Simulation summary

Calculations on TiCo5Bi in Pmmn with r2SCAN yield an enthalpy of formation of -0.03 eV per atom.
Calculations on InAl(OH)2F4 in Imma with HSE06 yield an enthalpy of formation of -2.43 eV per atom.
With r2SCAN+rVV10, we obtain for LiCuBeSiO4 in I-4 an enthalpy of formation of -2.40 eV per atom.
With r2SCAN+rVV10, we obtain for Sn3O5 in P2/m an enthalpy of formation of -1.79 eV per atom.
Calculations on Pt3In2As4 in Pca21 (no spin) with r2SCAN+rVV10 yield an enthalpy of formation of -0.50 eV per atom.
With r2SCAN, we obtain for Ti3Nb2Sb in P-3c1 an enthalpy of formation of -0.31 eV per atom.
With r2SCAN, we obtain for K2ZnH2O in Cmcm an enthalpy of formation of -0.78 eV per atom.
With r2SCAN+U, we obtain for TlFeO(CO3) in P6_3 an enthalpy of formation of -1.47 eV per atom.
With r2SCAN+rVV10, we obtain for Gd2RuO5 in P2_1/c an enthalpy of formation of -2.82 eV per atom.
Calculations on LaTaCuSi in C2/m with r2SCAN yield an enthalpy of formation of -0.27 eV per atom.
With r2SCAN, we obtain for NiZn2Al in Pmma an enthalpy of formation of -0.32 eV per atom.
With r2SCAN, we obtain for V2SiSe5 in P21/m an enthalpy of formation of -0.81 eV per atom.
Calculations on FeNi2Ge3 in Pnma with r2SCAN yield an enthalpy of formation of -0.14 eV per atom.
Calculations on Au4MoTe4 in P-1 with r2SCAN+rVV10 yield an enthalpy of formation of -0.04 eV per atom.
Calculations on La3MoO6 in P2_1/m with r2SCAN yield an enthalpy of formation of -3.22 eV per atom.
Calculations on Na4CdNiO3 in P4/mmm with r2SCAN yield an enthalpy of formation of -1.09 eV per atom.